Calculated properties

Ge4La2PtZn3 (#115) | r²SCAN | unscreened plasma energy of the conduction electrons: 3.95 eV | smallest principal value of unscreened ħω_p: 2.06 eV | lowest plasmon frequency: 14.37 eV | plasmonic quality factor −ε1/ε2 at 633 nm: 0.17 | solar absorptance of an opaque sample: 39 % | luminous transmittance T_lum for a 10 nm thin film: 20 %